| Compound | Symmetry | System | Method | Remark | Electron band mass [m_0] |
|---|---|---|---|---|---|
| HfZr<sub>2</sub>S<sub>3</sub>Se<sub>3</sub> | R3, No. 146 | - | HISS+SOC | - | 0.59 |
| SbAt<sub>3</sub> | R-3, No. 148 | freestanding sheet, number of layers: 1 | r2SCAN+D3(BJ) | - | 0.27 |
| MgLaCuAsP | Cm, No. 8 | - | vdW-DF2 | doubtful | 0.54 |
| Sr<sub>3</sub>Ca<sub>3</sub>HfO<sub>8</sub> | C2/m, No. 12 | - | DFT-r2SCAN | - | 0.68 |
| PdSe6I2 | P-1 | sheet, 3 layers | r2SCAN+D3(BJ)-ATM | - | 2.36 |
| Li2Pb2S3 | C2/m | - | DFT (LDA) | doubtful: it relaxed to a cell whose proportions differ from the given one's by over 8% | 0.18 |
| beta-vanadium(V) oxide | - | - | r2SCAN+D3(BJ) | - | 1.09 |
| Pb<sub>4</sub>GeTe<sub>5</sub> | I4, No. 79 | - | vdW-DF2 | - | 0.28 |
| Cs<sub>3</sub>TaO<sub>4</sub> | I-42m, No. 121 | - | DFT-r2SCAN | - | 0.49 |
| AlIn<sub>2</sub>Ga<sub>3</sub>PAs<sub>5</sub> | R3, No. 146 | - | rSCAN | - | 0.06 |
| TeSe<sub>2</sub> | C2, No. 5 | - | SCAN+rVV10 | doubtful: it relaxed to a cell whose proportions differ from the given one's by over 8% | 0.13 |
| MgSn<sub>3</sub>O<sub>4</sub> | C2/m, No. 12 | - | DFT-r2SCAN | doubtful | 0.70 |
| MgPb<sub>3</sub>S<sub>2</sub>Se<sub>2</sub> | R-3m, No. 166 | - | DFT-r2SCAN | - | 0.27 |
| Tl<sub>2</sub>ReBr<sub>6</sub> | C2/m, No. 12 | freestanding sheet, 2 layers thick | DFT-HSE06 | not the ground state | 0.79 |
| HfTiPd<sub>4</sub>O<sub>12</sub> | C2/m, No. 12 | - | DFT-PBEsol | - | 0.68 |
| Zr<sub>2</sub>TiS<sub>6</sub> | C2/m, No. 12 | - | DFT (LDA) | doubtful | 0.68 |